Computed values

Crystal  Symmetry  System  Theory  Remark  Surface energy per unit area [J/m²]
LiBiO3  R-3c  (11-20) surface, 5.5 Å film  SevenNet-0+D3(BJ) (machine-learned potential)  -  1.16
MoSi2C3  Imm2, no. 44  (010)-oriented surface, 9.6 Å thick  SevenNet-l3i5 (machine-learned potential)  -  1.74
zircon-type hafnium silicate  -  (110)-oriented surface, 4.7 Å thick  DFT-PBEsol  -  1.37
MnP-type palladium monosilicide  -  (010)-oriented surface, 5.1 Å thick  DFT-PBEsol  -  1.53
Cu3Au-type TaIr3  -  (111)-oriented surface, 9.1 Å thick  DFT-r2SCAN  doubtful: it includes the strain energy of another functional's geometry  2.87
SrSnS2  P21/c  (010) surface, 11.7 Å film  DFT-r2SCAN  -  0.29
strontium hydride  Fm-3m, no. 225  (111)-oriented surface, 16.9 Å thick  DFT-PBEsol  doubtful: it includes the strain energy of another functional's geometry  0.35
BaCd2Sb2  P-3m1, no. 164  (11-20)-oriented surface, 9.7 Å thick  PBE+D4  doubtful: it includes the strain energy of another functional's geometry  0.55